| Formula | Case | Functional | Remark | Result |
|---|---|---|---|---|
| Zr(NEtMe)4 adsorbed on amorphous SiO2 with 4.1 OH per nm² | coverage 0.69 per nm², intact | rev-vdW-DF2//r2SCAN+rVV10 | the same calculation in r2SCAN+rVV10 missed its lab check; one small patch, and a learned potential made the glass; the surface is metastable, as it has a lower form; at best metastable, as a reacted form is lower in r2SCAN+rVV10 | adsorption energy (negative if bound) -1.39 eV |
| InGaZnO4 quenched into the amorphous state at 3 K ps⁻¹ | Ga atom (bonded to 5 O at 1.88 to 2.05 Å), pristine, quenched model 8 | DFT (r2SCAN) | such values missed their lab check; a learned potential made the glass | NQCC C_Q for Ga-71 25.5 MHz; asymmetry parameter η of the electric field gradient tensor 0.21 |